Simulation summary

[r2SCAN+rVV10] SnSbTe4 (P-3m1): density = 6.33 g/cm^3, atomization energy per atom = 2.83 eV atom⁻¹, total density of states (TDOS) at E_F = 0.041 per eV per atom
[DFT-r2SCAN] RbKCu2H4 (C2): density = 3.19 g/cm^3, energy relative to competing phases = 3 meV atom⁻¹, atomization energy per atom = 2.54 eV atom⁻¹
[r2SCAN+rVV10] TlCu3Te3 (thallium copper telluride) (Immm): density = 7.31 g/cm^3, energy relative to competing phases = 8 meV atom⁻¹, atomization energy per atom = 3.32 eV atom⁻¹, total density of states (TDOS) at E_F = 0.33 per eV per atom
[r2SCAN+rVV10] ScSbTe (P4/nmm): density = 6.45 g/cm^3, energy relative to competing phases = 53 meV atom⁻¹, atomization energy per atom = 4.17 eV atom⁻¹, total density of states (TDOS) at E_F = 0.17 per eV per atom
[DFT-r2SCAN] C40 WAl2: density = 8.66 g/cm^3, energy relative to competing phases = 162 meV atom⁻¹, atomization energy per atom = 5.07 eV atom⁻¹, total density of states (TDOS) at E_F = 0.73 per eV per atom
[r2SCAN+rVV10] BaMg4Si2 (P42/mnm): density = 2.92 g/cm^3, energy relative to competing phases = 51 meV atom⁻¹, atomization energy per atom = 2.99 eV atom⁻¹, total density of states (TDOS) at E_F = 0.35 per eV per atom
[DFT-PBE] Ca-Au compound CaAu2 (I4/mmm): density = 10.95 g/cm^3, energy relative to competing phases = 47 meV atom⁻¹, atomization energy per atom = 3.34 eV atom⁻¹, total density of states (TDOS) at E_F = 0.37 per eV per atom
[DFT-r2SCAN] CeSbN (P4/nmm): density = 6.84 g/cm^3, atomization energy per atom = 5.03 eV atom⁻¹, total density of states (TDOS) at E_F = 0.275 per eV per atom